First-principles data

According to derived from the RPA on a second structure type (on r²SCAN's orbitals), CsNaSe (cesium sodium selenide) in P4/nmm, tetragonal has an absolute RPA energy difference from the half-Heusler form of 255 meV per atom.